At the r2SCAN on r2SCAN+rVV10 geometries level, a surface Mo atom (bonded to H, O and 10 Mo; 1.2 Å below the adsorbate-free surface's top heavy atom) beside reacted MeSH (split into CH3S (on Mo) and H (on Mo)) on Mo(110) surface with a 1/2 ML (2×1) oxygen overlayer in threefold sites (at a coverage of 0.89/nm²) (remark: other products may be lower) shows a net Bader charge of the molybdenum atom in the ground state of 0.47 e and a Bader charge on Mo in the core-hole state, including the charge of the hole of 0.02 e.